Q: What does HSE06 give for CsCl-type InRh (Pm-3m, #221) ((110) plane strained biaxially by +1%, remaining dimensions unchanged)?
A: The density of states within about 0.2 eV of the Fermi level is 0.347 states/eV per atom and the mean Fermi velocity is 7.867 10⁵ m/s.

Q: What does PBEsol give for PuBr3 (P63/m) (remark: doubtful)?
A: The density of states within about 0.2 eV of the Fermi level is 2.288 states/eV per atom and the spin polarisation near the Fermi level is 100 %.

Task: estimate the EV93 result for Al3Ga2BAs6 (Cm, #8) ((010) plane strained biaxially by +2.4%, remaining dimensions unchanged).
Answer: hole mass (harmonic mean over directions) 0.186 m_e

Task: estimate the r2SCAN result for Sn8CoNi (C222, #21).
Answer: volume 22.7 Å³/atom

Task: estimate the PBEsol result for corundum-type vanadium sesquioxide (R-3c, #167) (uniaxial strain ∥ [11-20]: +3%, transverse dimensions constant) (remark: doubtful).
Answer: energy relative to the unstrained cell 8.773 meV/atom and uniaxial stress, positive in tension 10.17 GPa

Task: estimate the PBEsol result for Fe3Mo (Pmmn, #59).
Answer: formation energy 0.02 eV/atom

Q: What does rVV10 give for C2H2Cl4 (P21/c) (at 1.5 GPa) (remark: without LO-TO splitting)?
A: The highest zone-center phonon frequency is 3036 cm-1.

Q: What does PBEsol give for MnNi7 (Im-3m) (on the lattice of MnFe7)?
A: The mean distance to the nearest neighbour is 2.411 Å and the mean distance from the Ni site to its 8 nearest neighbours is 2.411 Å.